Calculated properties

interstitial H near the β-Ga2O3(-201)/a-Al2O3 interface (4.7 Å from interface 1 in a-Al2O3, bonded to 1 O for q = +1 and to 2 Al for q = -1) was studied in DFT-HSE06 (remark: one site in one model; one charge is only metastable; its depth differs with its charge; this method missed its lab check; includes rebonding), where its vertical level above valence band of β-Ga2O3 (charge 0 to +1) equals 0.83 eV, its relaxation energy after the vertical transition from charge 0 to +1 equals 5.94 eV and its mass-weighted displacement ΔQ between charge states +1 and 0 equals 4.0 amu^½ Å.

Within ωB97X-D3(BJ), gaseous PtCl2(tmeda)⁻ (doublet, in loosely held pieces, anion of: dichloro(tetramethylethylenediamine)platinum) is found to have a net atomic charge of platinum in the Hirshfeld scheme of -0.04 e, a Hirshfeld charge per Cl atom of -0.40 e, a Hirshfeld atomic spin population of platinum of 0.81 and a Hirshfeld atomic spin population of each Cl of 0.10.

An O atom (bonded to 1 In, 1 Ga and 1 Zn; 3.03 Å from the defect) at an O vacancy (charge +2; the missing O was bonded to 1 In and 2 Ga; nearest metals In at 2.4 Å, Ga at 2.4 Å, Zn at 2.7 Å, Zn at 2.8 Å and Zn at 3.0 Å) in a-InGaZnO (In:Ga:Zn = 1:2:1) was studied in HSE06 on r²SCAN geometries (remark: such values missed their lab check; a learned potential made the glass), where its ¹⁷O quadrupolar coupling constant C_Q equals 5.63 MHz.

Within RPBE//rev-vdW-DF2, Ta(N(CH3)2)5(NH3) adsorbed on N-terminated ε-TaN(10-11) (remark: the same calculation in rev-vdW-DF2 missed its lab check; some starts fell apart, so it may be short-lived) is found to have a reaction energy to form it from solid tantalum and gaseous CH4, NH3 and H2 of 11.93 eV.

Within LAK on r²SCAN geometries, a Ga atom (bonded to 4 O; to 5 O without the defect; 2.86 Å from the defect) at interstitial H (charge +1; as a hydroxyl; nearest metals Ga at 2.4 Å, Ga at 2.4 Å, Ga at 2.4 Å, Ga at 2.5 Å and Ga at 2.9 Å) in a-GaZnO (Ga:Zn = 5:1) (remark: such values missed their lab check; a learned potential made the glass) is found to have a C_Q(⁷¹Ga) of -7.1 MHz.

Within HSE06 on r²SCAN geometries, one excess Pt atom in organosilicate low-k dielectric (SiCOH) with 1/4 of bridges as CH2 (charge state 0, averaged over the lowest-energy site in each cell) (remark: not checked against measurements; the glass is a bond-switching model) is found to have an insertion energy relative to an isolated Pt atom of -2.69 eV.

the reaction Al(N(CH3)2)(acac)* → Al(N(CH3)2)* + acac* on Al/Cu-terminated θ-CuAl2(101) (acac: acetylacetonate) was studied in r²SCAN+rVV10//rev-vdW-DF2 (remark: the same calculation in rev-vdW-DF2 missed its lab check; DFT didn't follow the whole path), where its ETS − EIS, with the adsorbed reactant as initial state equals 1.41 eV.

Within DD-r²SCAN, a defect pair of an oxygen monovacancy and scandium on the hafnium site in HfZrO4 in Pc, monoclinic (O site, CN = 2 Hf + 1 Zr, ⟨d⟩ = 2.11 Å, M = 1 μB (q = +2) and 0 μB (q = +1)) (remark: such values missed their lab check) is found to have a photon energy of vertical emission on electron capture at charge +2, if radiative of 4.11 eV.

Within PBE0-D3(BJ) on r²SCAN+rVV10 geometries, the reaction Si-N + HBr → Si-Br + H-N of one molecule with one Si-N bond in silicon-rich amorphous SiN:H containing 13 at.% hydrogen (modeled as Si52N56H16) (lowest value found among bonds of this type) (remark: the same calculation in r2SCAN+rVV10 missed its lab check on reaction energies; the glass is a bond-switching model; the attacked bond doesn't fully break) is found to have an E(product) − E(empty glass) − E(free molecule) of -0.89 eV.

Within HSEsol, Al on Zn's site next to Cu on Zn's site in wurtzite ZnO in P63mc (in its lowest form at each charge) (remark: its two charges lie on unlike sites or axes; not checked against measurements) is found to have a (+1/0) charge transition level above the VBM of 2.24 eV, a pressure coefficient of ε(+1/0) − EV of 1 meV/GPa and a linear pressure coefficient of E_CBM − ε(+1/0) of 13 meV/GPa.

Within r²SCAN on HSE06 geometries, a defect pair of germanium on the lanthanum site and germanium on the lanthanum site in hexagonal La2O3 in P-3m1, trigonal (charge +1, spin 1/2, about C1 symmetry, nucleus: O with 1 Ge at 1.87 Å and 5 La at 2.76 to 3.03 Å, 1.87 Å from the atom with the most spin) (remark: this charge is never the stable one; in a test radical the isotropic part was over 25% off the all-electron value) is found to have a ¹⁷O hyperfine coupling (Axx + Ayy + Azz)/3 of -53.5 MHz and an axial component of the ¹⁷O hyperfine tensor, (A∥ − A_iso)/2 of -22.3 MHz.

the reaction NH* + O* → OH* + N* on Si-terminated CoSi2(111) precovered with 5.4 SiCl per nm² (1.12 nm² surface supercell) was studied in RPBE//rev-vdW-DF2 (remark: the surface itself rearranges; the products may have a lower form, or attract; only an estimate, as no saddle converged; the top lies below the separated reactants or products), where its reverse activation energy relative to the separately adsorbed products equals -0.21 eV.

Au on C's site in C in Fd-3m (charge +2, spin 1/2, about C3v symmetry, nucleus: C with 3 C at 1.50 Å and 1 Au at 1.89 Å, with the most spin) was studied in PBEsol on HSE06 geometries, where its carbon-13 contact hyperfine coupling equals 38.9 MHz, its dipolar ¹³C hyperfine coupling constant T (A∥ = a_iso + 2T) equals 44.3 MHz and its net spin within the atom's Voronoi cell equals 0.349 electrons.

Within optB86b-vdW on r²SCAN geometries, iridium on the hafnium site in HfC in Fm-3m, cubic (element-rich limits at μi = μi(pure element) or where a vacancy formation energy reaches zero, other compounds neglected) (remark: not checked against measurements) is found to have an Ir impurity formation energy in the Hf-rich limit, referenced to bulk Ir of 3.83 eV and an Ir impurity formation energy in the C-rich limit, referenced to bulk Ir of 2.41 eV.

Within r²SCAN+rVV10, the reaction OH(surface) + 1/2 Br2(g) → Br(surface) + 1/2 O2(g) + 1/2 H2(g) on β-Si3N4(0001) with 6.0 OH and 6.0 NH per nm², after replacing 4.0 OH per nm² by Br (1.50 nm² cell) (remark: not checked against measurements; the starting surface has a lower form) is found to have an average reaction energy from zero to this coverage of 2.29 eV.

Within DFT-HSE06, a defect pair of silicon on the zirconium site and germanium on the zirconium site in baddeleyite (ZrO2) (charge -1, spin 1/2, about C1 symmetry, nucleus: Zr with 7 O at 2.05 to 2.27 Å, 3.64 Å from the atom with the most spin) (remark: this charge is never the stable one) is found to have a ⁹¹Zr nuclear quadrupole coupling constant (NQCC) of -20.3 MHz, a quadrupole asymmetry parameter of 0.56, a net spin within the atom's Voronoi cell of 0.009 electrons, a l = 0 projected spin population in the atom's PAW sphere of 0.002 electrons, a p contribution to the site's PAW-sphere spin magnetisation of 0.001 electrons and a d-orbital spin population in the atom's PAW sphere of 0.007 electrons.

Within transition-state theory on r²SCAN+rVV10, one CH4 molecule in amorphous TiSi2O6 (at one cell's bottleneck, in a ring of 3 Ti, 4 Si and 7 O atoms, centred 2.17 Å from the nearest atom of the undisturbed glass, closest contact H to O 2.09 Å) (remark: not checked against measurements; a learned potential made the glass; uncertain by an order of magnitude or more; a real film may be far more permeable) is found to have a log10 permeability coefficient (mol m⁻¹ s⁻¹ Pa⁻¹) for that cell at 25 °C, dilute gas of -48.9, a log10 permeability coefficient (mol m⁻¹ s⁻¹ Pa⁻¹) for that cell at 200 °C, dilute gas of -36.4, a log10 permeability coefficient (mol m⁻¹ s⁻¹ Pa⁻¹) for that cell at 400 °C, dilute gas of -30.1 and a log10 permeability coefficient (mol m⁻¹ s⁻¹ Pa⁻¹) for that cell at 900 °C, dilute gas of -23.5.

a single Co adatom at a type-A step edge (square microfacet) of Mg(0001) was studied in DFT-PBEsol (remark: the same calculation in r2SCAN+rVV10 missed its lab check on barriers; the adatom is metastable, as it's lower once it enters or rearranges the surface), where its Ed on the upper terrace (hop mechanism) equals 0.069 eV, its hop barrier for an adatom attached at the step's foot, moving along the step equals 0.718 eV, its energy barrier for an adatom at the upper step edge to hop down to the lower terrace equals 0.608 eV, its step-edge (Ehrlich–Schwoebel) barrier for interlayer hopping, descent saddle minus terrace saddle equals 0.539 eV, its Ea for step descent by exchange (initial state at the upper step edge) equals 0.069 eV and its Schwoebel barrier for exchange at the step edge (descent saddle less terrace saddle) equals 0.000 eV.

An O atom (bonded to 3 Ga; 2.85 Å from the defect) (the lower in shift of 2 such) at an O vacancy holding one H (charge +1; as H on metal; the missing O was bonded to 3 Ga; nearest metals Ga at 1.7 Å, Ga at 1.9 Å, Ga at 2.4 Å, Ga at 3.6 Å and Ga at 3.8 Å) in a-InGaZnO (In:Ga:Zn = 1:4:1) was studied in DFT-r2SCAN (remark: not checked against measurements; a learned potential made the glass; without the cell's charged background, about 0.2 eV higher per unit of positive charge; with the core hole its sign may differ), where its O 1s BE shift (initial state only) vs. mean O BE of the defect-free film equals -0.34 eV and its initial-state O 1s core-level binding energy shift relative to the same atom in the defect-free structure equals 0.17 eV.

Within dielectric-dependent r²SCAN hybrid on r²SCAN geometries, C vacancy at the C-type core of the Frank partial of vacancy character in SiC in P63mc, hexagonal (4H polytype, b = 1/4[0001], line direction ⟨11-20⟩, fault plane (0001), lowest-energy core found, one defect every 12.3 Å along the line) (remark: the same calculation in r2SCAN missed its lab check in Si; may include the metastable core's own relaxation) is found to have a binding energy to the dislocation (positive = attractive) for a mid-gap Fermi level, charge state 0 at the core and +2 in the bulk of 4.68 eV.

SiHCl3 on NiSi(111) (Ni/Si termination) precovered by N,N′-dimethylacetamidinate at 1.9 per nm² (1.54 nm² cell, Me-amd: N,N'-dimethylacetamidinate) was studied in rev-vdW-DF2, where its net Bader charge of the adsorbate equals -0.06 e, its adsorption-induced work function change equals 0.29 eV and its highest harmonic vibrational frequency of the adsorbate equals 2189 cm⁻¹.

Fe on Ga's site in ZnInGaO4 in R3m (ordered model, charge +1, 4 unpaired electrons, no free-carrier scattering, 1e20 defects/cm³) was studied in r²SCAN + T-matrix and Boltzmann transport (remark: this method missed its lab check on dopants that give free carriers; the defect's scattering is probably a little low; leaves out scattering by the defect's spin or reorientation; the change in the bonds probably reaches beyond the atoms calculated; the real, disordered material conducts heat much less well), where its mean phonon-defect scattering rate τ⁻¹ at a frequency of 1 THz equals 0.053 ns⁻¹ and its mean phonon-defect scattering rate τ⁻¹ at a frequency of 1.5 THz equals 0.24 ns⁻¹.

Within harmonic transition-state theory on rev-vdW-DF2, the reaction Ir(CH2CHCH2)3* → Ir(CH2CHCH2)2(CH2CHCH)* + H* on Ir(111) (remark: this method missed its lab check on barriers) is found to have a log10 of the forward rate coefficient in s⁻¹ at 200 °C of 10.6, a log10 of the forward rate coefficient in s⁻¹ at 300 °C of 10.9, a log10 of the forward rate coefficient in s⁻¹ at 400 °C of 11.1 and a log10 of the reverse rate constant in s⁻¹ at 300 °C, per site at unit coverages of -12.5.

The etch step (*O)3Hf(OH) + HF(g) + H2O(g) → (*O)3HfF + H2O(g) + H2O(g) (HF replacing OH, with H2O as the proton's relay; Hf in place of the reacting Si atom) on α-cristobalite SiO2(101) with 4.9 single silanols per nm² (1.63 nm² cell) was studied in HSE06-D3(BJ)//r²SCAN+rVV10 (remark: r2SCAN+rVV10 missed its lab check on barriers; a barrierless path may exist; the saddle may be that of another motion), where its energy of the transition state with respect to the infinitely separated reactants equals -1.32 eV.